First-principles data

Compound, Symmetry, Case, Functional, Result
Gd₄ZnAl, I422, -, PBE, density 7.14 g/cm³; energy above competing phases 60 meV/atom; cohesive energy 3.42 eV/atom; states at Fermi level 1.38 per eV per atom
LiAuF₄, P2₁/c, -, r2SCAN, density 5.63 g/cm³; energy above competing phases 59 meV/atom; cohesive energy 3.28 eV/atom
NbV₆Os, Pm3̄, -, r2SCAN, density 8.69 g/cm³; cohesive energy 5.41 eV/atom; states at Fermi level 0.96 per eV per atom
Na₂MoSiF₆, Fm3̄m, -, HSE06, density 2.68 g/cm³
SbI, C2/m, -, rev-vdW-DF2, density 5.41 g/cm³; energy above competing phases 30 meV/atom
L12 LuPt₃, Pm3̄m, spin-paired calculation, r2SCAN, density 18.98 g/cm³; cohesive energy 6.46 eV/atom; states at Fermi level 0.74 per eV per atom
Ac₃HfAs₅, P6̄2m, -, r2SCAN, density 8.55 g/cm³; cohesive energy 4.92 eV/atom; states at Fermi level 0.204 per eV per atom
CaNiO₃, Pnma, -, r2SCAN+U, density 4.43 g/cm³; energy above competing phases 12 meV/atom
Cu₄GeO₈, F4̄3m, -, r2SCAN, density 5.52 g/cm³; energy above competing phases 108 meV/atom; cohesive energy 4.04 eV/atom
ScMnB₄, Cmmm, -, r2SCAN, density 4.51 g/cm³; cohesive energy 6.04 eV/atom; states at Fermi level 0.25 per eV per atom
PbMnO3, Pnma, -, r2SCAN, density 7.90 g/cm³; energy above competing phases 96 meV/atom; cohesive energy 4.59 eV/atom
Na₂AgSn₂, I4₁/a, -, r2SCAN, density 5.45 g/cm³; energy above competing phases 81 meV/atom; cohesive energy 2.44 eV/atom; states at Fermi level 0.27 per eV per atom